Simulation summary

Crystal, Space group, System, Functional, Remark, Result
pristine Mo(110), -, "I atom (bonded to Ti, and to 2 Mo of the surface; one of 2 alike) of intact adsorbed TiI4, coverage 0.89 × 10¹⁴ cm⁻²", RPBE ΔSCF on r²SCAN+rVV10 geometries, "not checked against measurements; partly dissociated, with a bond stretched by over 18%; at best metastable, as a reacted form is lower", "core-level I 3d5/2 binding-energy shift (relative to I bonded to Ti in gaseous titanium tetraiodide, after adding the adsorbate-free surface's work function) -1.38 eV"
substitutional Ru replacing one Si atom at a depth of 5.4 Å beneath the Si-terminated C49-TiSi2(021) surface, -, cell axes ordered a < c < b, rev-vdW-DF2, this method missed its lab check on pure metals; the real surface would probably be partly covered by its own adatoms, "ΔE_sub (Ru from Ru(s), Si to Si(s)) 1.26 eV"
"OH/H-terminated Ge(100)-(2×1) (one of each per dimer, all OH on the same side of the dimer row)", -, "band of the O-H stretch of weakly hydrogen-bonded OH bonded to Ge and Hf (one mode per cell) at the reacting site after the step O-H* + HfCl4 → O-HfCl3* + HCl, cell area 1.3 nm²", GGA-PBEsol, the product may have lower forms, harmonic vibrational wavenumber ν̃ 3463 1/cm
interstitial O in amorphous In-Ga-Zn oxide (In:Ga:Zn = 2:1:1), -, "charge -2, as an oxide ion, with O bonded to Zn at 1.93 Å, Ga at 2.03 Å, In at 2.29 Å, In at 2.41 Å", r²SCAN, a learned potential made the glass, "highest local vibrational mode frequency of the defect (harmonic, frozen host) 506 1/cm; Bader charge on that O atom -1.29 e"
cubic In2O3, -, "complex of Ga incorporated on the In sublattice and W incorporated on the In sublattice (Ga_{In}–W_{In}), +3 charge state, on the indium site with 6 oxygen neighbors between 2.13 and 2.23 Å", r²SCAN, such values missed their lab check, initial-state O 1s core-level binding energy shift relative to the pristine crystal for an atom 2.9 Å from the defect center 1.96 eV; initial-state O 1s core-level binding energy shift relative to the pristine crystal for an atom 3.3 Å from the defect center 0.92 eV; initial-state O 1s core-level binding energy shift relative to the pristine crystal for an atom 3.5 Å from the defect center 1.90 eV; initial-state O 1s core-level binding energy shift relative to the pristine crystal for an atom 3.7 Å from the defect center 0.83 eV
"In-Ga-Zn oxide (amorphous, 1:1:2 metal atomic ratio)", -, "O atom (neighbours Ga at 1.86 Å (which has 4 O), Zn at 1.95 Å (4 O), Zn at 1.97 Å (4 O), Zn at 2.00 Å (4 O)), pristine, quenched model 7", HSE06 ΔSCF on r²SCAN geometries, not checked against measurements; a learned potential made the glass, ΔEB(O 1s) with respect to the pristine-film O average 0.36 eV
pristine Ta(110), -, "surface Ta atom (bonded to 10 Ta, and to Si and I of the adsorbate; 0.1 Å above the adsorbate-free surface's top heavy atom) beside reacted SiH2I2 (split into SiH (on Ta), H (on Ta) and 2 × I (on Ta)), coverage 0.81 × 10¹⁴ cm⁻²", RPBE ΔSCF on r²SCAN+rVV10 geometries, "its lab check passed, but had no case like this; other products may be lower", "Ta 4f7/2 binding energy (referenced to the Fermi level, calibrated to one measured line) 22.15 eV; tantalum 4f7/2 core-electron binding energy shift (ΔCEBE) from the same level in the substrate 0.59 eV"
out-diffusion of oxygen at the (111) face of rhodium, -, "8 O adatoms per cell (14.2 nm⁻²), the most weakly bound one resurfacing from its preferred site at most 2.15 Å deep to its preferred surface site while the rest remain adsorbed", RPBE on rescaled rev-vdW-DF2 geometries, not checked against measurements; the saddle leads to a state with a displaced host atom, overall energy barrier without zero-point correction 1.13 eV
excess Ga atom in non-crystalline Ta3N5, -, "+3 charge state, Fermi level at the middle of the gap, averaged over supercells using the most stable site in each", r²SCAN, not checked against measurements; a learned potential made the glass, E_sol vs. bulk Ga -1.86 eV; solution energy with a gas-phase Ga atom as reference -4.70 eV
ordered Hf0.5Zr0.5O2, No. 7, "complex of Sc incorporated on the Hf sublattice and Sr incorporated on the Hf sublattice (Sc_{Hf}–Sr_{Hf}), polar orthorhombic phase, Hf and Zr in alternate (001) planes, charge 0, spin 1/2, about C1 symmetry, nucleus: Zr with 7 O at 2.01 to 2.29 Å, 4.04 Å from the atom with the most spin", r²SCAN on HSE06 geometries, "a lower, rearranged state exists; the isotropic part is numerically unsure by about 3 MHz; the isotropic part lacks core polarization; in a test radical the isotropic part was over 25% off the all-electron value", isotropic hyperfine parameter a for zirconium-91 -17.5 MHz
near-interface O vacancy in a-SiO2/β-Ga2O3(-201), -, "0.9 Å from interface 2 on the β-Ga2O3 side, 3-fold Ga-coordinated site", TASK, one site in one model; shallow levels aren't counted, stable charge state q for EF at valence-band maximum of β-Ga2O3 2 e; equilibrium charge state for EF at EC of β-Ga2O3 0.00 e
surface reaction AlI2* → AlI* + I* over θ-CuAl2(101) (Al/Cu termination), -, -, optB88-vdW//rev-vdW-DF2, the same calculation in rev-vdW-DF2 missed its lab check, "forward barrier Ea,fwd, referenced to the adsorbed reactant 0.27 eV"
amorphous InGaZnO4 of low density (5.24 g/cm³), -, "O atom (bonded to 1 In, 2 Ga and 1 Zn; 3.77 Å from the defect) at interstitial H (charge -1; as a hydroxyl; nearest metals Zn at 2.6 Å, In at 2.7 Å, Ga at 3.4 Å, Ga at 3.5 Å and Zn at 3.6 Å)", HSE06 on r²SCAN geometries, "such values missed their lab check; a learned potential made the glass; metals trap two of the electrons, and in HSE06 such forms are almost never as stable as charge +1; includes a lasting rearrangement of the glass", ¹⁷O quadrupole coupling constant (C_Q) -3.57 MHz
α-cristobalite SiO2(101) with 4.9 single silanols per nm², -, "C atom (in C7H9O3Ru; bonded to H, O and 2 C; one of 2 alike) of the adsorbed product of the step O-Ru(EtCp)* + O3 → O-Ru(EtCpO3)* (earlier: Ru(EtCp)(dmpd) binds at O-H and loses dmpd as Hdmpd; dmpd = 2,4-dimethylpentadienyl), coverage 0.61 per nm²", r²SCAN+rVV10, the product may have lower forms, C–H bond length 1.09 Å; C–O bond length 1.45 Å; shortest C-C bond distance 1.51 Å; largest bonded C–C distance 1.56 Å; vertical offset Δz from the highest non-H atom of the pre-adsorption surface 1.5 Å
"In-Ga-Zn oxide (amorphous, 2:1:3 metal atomic ratio)", -, "Zn atom (neighbours O at 1.93, 2.03, 2.09 and 2.09 Å; H at 1.74 Å; nearest metal Zn at 3.04 Å; 1.74 Å from the defect) at interstitial H (charge -1; as H on metal; nearest metals Zn at 1.7 Å, In at 1.8 Å, Zn at 2.7 Å, Zn at 2.8 Å and Zn at 3.0 Å)", r²SCAN, "not checked against measurements; a learned potential made the glass; usually not the lowest form at this charge; includes a lasting rearrangement of the glass; without the cell's charged background, about 0.2 eV higher per unit of positive charge; with the core hole its sign may differ", "initial-state Zn 1s core-level binding energy shift relative to the Zn average in the defect-free film -0.23 eV; Zn 1s BE shift (initial state only, same atom, defective minus pristine) 0.06 eV"
GaN (P63mc) with Hf on 2.78% of the Ga sites (1.2×10²¹ cm⁻³), -, "periodic array of neutral dopants, at the undoped r2SCAN lattice, no spin-orbit coupling", LAK on r²SCAN geometries, not checked against measurements, impurity potential seen by electrons 1.21 eV from EC at a crystal momentum transfer of 0.61 Å⁻¹ (rms matrix element × V_cell) 18 eV Å³
beta-Si3N4, -, "complex of a Si vacancy defect and the H interstitial (Vac_{Si}–H_{i}), spin magnetic moments of 0 and 1 μB in charge states -1 and -2, respectively, metastable in charge state -2", r²SCAN + one-dimensional multiphonon theory with HSE06 coupling, "one charge is never the lowest (negative U); one vibration describes it poorly; from an extrapolated curve; near or past the s-wave limit, so it only shows fast capture; such values missed their lab check badly, and real capture can be far faster", "direct multiphonon-emission cross section for valence-band hole capture at 300 K, q = -2 2.2e-13 cm²"
SiO2 on (1-100) GaN, -, Ga atom (bonded to 3 N at 1.93 to 1.96 Å; 1.9 Å from the defect's centre; 4.4 Å into the GaN from the interface) (the higher in binding energy of 2 such) at an N vacancy (charge +1; 3.4 Å into the GaN from the interface) in a stack, HSE06 ΔSCF, atoms' shifts narrowly missed their lab check; one small model of the interface, Ga 2p BE shift (reference: mean line position inside defect-free GaN) 0.58 eV
pristine Cu(111), -, "C atom (bonded to 3 H and S; one of 2 alike) of intact adsorbed Me2S2, coverage 1.14 × 10¹⁴ cm⁻²", RPBE ΔSCF on r²SCAN+rVV10 geometries, "not checked against measurements; at best metastable, as a reacted form is lower", "core-level C 1s binding-energy shift (relative to C bonded to 3 H and S in gaseous Me2S2, after adding the adsorbate-free surface's work function) -0.93 eV"
bilayer of MoSiGeN4 (N-Ge-N-Mo-N-Si-N from the bottom) on MoSi2N4 in AbBcBbA BcCaCcB stacking, -, "stacking listed bottom to top, anions in uppercase, layers strained to a common in-plane lattice constant", rev-vdW-DF2, not checked against measurements, vertical distance between the nearest atomic planes of adjacent layers 2.924 Å; potential step ΔV (upper minus lower vacuum) 698.8 mV; frequency of the shearing vibration between rigid layers 17.8 1/cm; rigid-layer breathing mode frequency 30.7 1/cm
amorphous Ga2O3, -, "O atom (bonded to 3 Ga; 3.65 Å from the defect) at an O vacancy (charge 0; the missing O was bonded to 3 Ga; nearest metals Ga at 2.1 Å, Ga at 2.1 Å, Ga at 2.3 Å, Ga at 3.0 Å and Ga at 3.2 Å)", HSE06 on r²SCAN geometries, such values missed their lab check; a learned potential made the glass, ¹⁷O quadrupole coupling constant (C_Q) 4.78 MHz
an O vacancy with added 2 F near the interface of Si4O5N2 on Si(001), -, 1.5 Å into the amorphous Si4O5N2 from interface 1, r²SCAN, one site in one model; not checked against measurements, "passivation reaction energy ΔEr (products minus reactants, F2 molecules as the atom reservoir, EF at mid-gap of Si) -8.65 eV; passivation reaction energy (negative if exothermic) from 2 HF, releasing H2 (Fermi level at mid-gap of Si) -3.01 eV"
"hydroxylated m-HfO2(-111) with 2.3 terminal OH, 2.3 bridging OH and 2.3 H2O per nm²", -, "Sn atom (in C8H25N4Sn; bonded to 4 N, and to 2 O of the surface) of reacted Sn(NMe2)4 (turned into C8H25N4Sn (with H from the slab, on Hf and O)), coverage 0.76 × 10¹⁴ cm⁻²", HSE06 ΔSCF on r²SCAN+rVV10 geometries, not checked against measurements; other products may be lower, core-level shift ΔEB of Sn 3d5/2 referenced to Sn bonded to 4 N in isolated TDMASn molecules -0.16 eV
"Cl-covered Si0.5Ge0.5(100) surface (2×1, 1 Cl on each dimer atom)", -, "etch step (*Si)SiCl3 → *SiCl + SiCl2(g) (SiCl2 leaving; once the site has reacted with 2 HCl), at the Si initially bonded to Cl at 2.04, 2.04 and 2.04 Å and to Si at 2.38 Å, breaking its 2.04 Å and 2.38 Å bonds, 1.22 nm² cell", HSE06-D3(BJ)//r²SCAN+rVV10, r2SCAN+rVV10 missed its lab check on barriers; includes the strain of a crowded layer; may include the relief of strain in an etched pit; one random arrangement of the alloy, reverse activation energy relative to the adsorbed products 0.44 eV